Calculated properties

NbIrAuZn (space group P4mm)
functional: r2SCAN meta-GGA
mean Bader charge (Nb): 1.24 e
mean Bader charge (Ir): -1.01 e
mean Bader charge (Au): -0.75 e
mean Bader charge (Zn): 0.53 e

La<sub>6</sub>C<sub>2</sub>N (space group C2/m)
functional: r2SCAN+rVV10
mean Bader charge (La): 0.96 e
mean Bader charge (C): -1.97 e
mean Bader charge (N): -1.80 e

LiTl<sub>2</sub>PbBr<sub>5</sub> (space group Cmc2<sub>1</sub>)
functional: r2SCAN+rVV10
mean Bader charge (Li): 0.90 e
mean Bader charge (Tl): 0.69 e
mean Bader charge (Pb): 1.19 e
mean Bader charge (Br): -0.69 e

La<sub>2</sub>AgAl<sub>2</sub> (space group C2/m)
functional: r2SCAN meta-GGA
mean Bader charge (La): 1.24 e
mean Bader charge (Ag): -1.40 e
mean Bader charge (Al): -0.54 e

C16H14N2O4Pb (space group C2/c)
functional: r2SCAN+rVV10
mean Bader charge (N): -1.32 e
mean Bader charge (H): 0.07 e
mean Bader charge (Pb): 1.44 e
mean Bader charge (C): 0.34 e
mean Bader charge (O): -1.28 e

S4At2O15 (space group P1)
functional: r2SCAN+rVV10
mean Bader charge (S): 3.98 e
mean Bader charge (At): 1.91 e
mean Bader charge (O): -1.32 e

C<sub>15</sub>H<sub>11</sub>N<sub>3</sub>O<sub>3</sub> (space group P-1)
functional: r2SCAN+rVV10
mean Bader charge (C): 0.17 e
mean Bader charge (H): 0.08 e
mean Bader charge (O): -0.74 e
mean Bader charge (N): -0.40 e

PdAg5Au2 (space group Cm)
functional: r2SCAN meta-GGA
mean Bader charge (Pd): -0.15 e
mean Bader charge (Ag): 0.14 e
mean Bader charge (Au): -0.29 e